We ran r2SCAN on Y2Ni2In (Cmmm) and found that its ρ is 6.70 g/cm^3, its energy above the convex hull of competing phases is -37 meV/atom, its cohesive energy (E_coh) is 4.53 eV/atom and its N(EF) is 0.52 per eV per atom.

We ran r2SCAN+rVV10 on lead tellurite (P41) and found that its ρ is 7.62 g/cm^3, its energy above the convex hull of competing phases is -13 meV/atom and its cohesive energy (E_coh) is 4.10 eV/atom. In the lab, PbTeO3 (monoclinic) shows a density of 7.282 g/cm³ (X-ray density).

We ran r2SCAN on Y4NiMn3O12 (P-1) and found that its ρ is 5.82 g/cm^3, its energy above the convex hull of competing phases is 6 meV/atom and its cohesive energy (E_coh) is 6.19 eV/atom.

When KBaBO3 (C2/m) is calculated with r2SCAN, the ρ is 4.22 g/cm^3, the energy above the convex hull of competing phases is -10 meV/atom and the cohesive energy (E_coh) is 5.62 eV/atom.

When SrAl12O19 (P63/mmc) is calculated with r2SCAN+rVV10, the ρ is 4.05 g/cm^3, the energy above the convex hull of competing phases is -8 meV/atom and the cohesive energy (E_coh) is 6.54 eV/atom.

We ran r2SCAN on Sc2InSe (P63/mmc) and found that its ρ is 5.23 g/cm^3, its energy above the convex hull of competing phases is 62 meV/atom, its cohesive energy (E_coh) is 4.38 eV/atom and its N(EF) is 0.61 per eV per atom.

When TmTa2B6 (P6/mmm) is calculated with r2SCAN, the ρ is 11.35 g/cm^3, the energy above the convex hull of competing phases is 41 meV/atom and the N(EF) is 0.20 per eV per atom.

When AgHg2AlTe4 (I-42m) is calculated with r2SCAN, the ρ is 6.59 g/cm^3, the energy above the convex hull of competing phases is 2 meV/atom and the cohesive energy (E_coh) is 2.37 eV/atom.

We ran r2SCAN on 8H-zinc sulfide and found that its ρ is 4.13 g/cm^3, its energy above the convex hull of competing phases is -600 meV/atom and its cohesive energy (E_coh) is 3.18 eV/atom. As measured, ZnS (phase not stated) has a density of 4.09 g/cm³ (Irtran 2). As measured, ZnS (sphalerite, F-43m) has a cohesive energy of 3.17 eV per atom.

When MoAl12 (Im-3) is calculated with PBEsol, the ρ is 3.26 g/cm^3, the energy above the convex hull of competing phases is 1 meV/atom and the N(EF) is 0.28 per eV per atom. When it is measured, the density is 3.28 g/cm³ (pycnometric).